DFT results

crystal	space group	system	functional	result
potassium aurate (KAuO2)	Cmcm, No. 63	+1.5% biaxial strain in (001), no Poisson relaxation	DFT (PBEsol)	strain energy 1.798 meV per atom; mean biaxial stress (tension positive) 0.962 GPa
Hg2Cd3S4Se	R3m	+3% biaxial strain in the (0001) plane, other dimensions held	DFT (r2SCAN)	strain energy 18.16 meV per atom; mean biaxial stress (tension positive) 3.455 GPa
Al2In3As3Sb2	R3m, No. 160	+3% biaxial strain in (10-10), no Poisson relaxation	MACE-MPA-0 (machine-learned potential)	strain energy 17.47 meV per atom; mean biaxial stress (tension positive) 2.940 GPa
tricobalt nitride (Co3N)	P6322, No. 182	(11-20) in-plane biaxial strain of -0.75%	PET-OMat-S (machine-learned potential)	strain energy 1.043 meV per atom; mean biaxial stress (tension positive) -2.389 GPa
α-silver gallium oxide	-	under uniaxial strain of -3% in the [0001] direction, other dimensions fixed	DFT (LDA)	strain energy 17.25 meV per atom; uniaxial stress (tension positive) -16.21 GPa
BeO	P42/mnm	+1.2% biaxial strain in the (001) plane	DFT (r2SCAN)	strain energy 2.462 meV per atom; mean biaxial stress (tension positive) 5.044 GPa
V2LuLaO8	I-4m2, No. 119	(001) in-plane biaxial strain of +0.5%	r²SCAN+rVV10	strain energy 0.515 meV per atom; mean biaxial stress (tension positive) 1.174 GPa
Ag2SnPbBr6	Cm	+2% biaxial strain in the (001) plane, other dimensions held	DFT (LDA)	strain energy 3.452 meV per atom; mean biaxial stress (tension positive) 0.795 GPa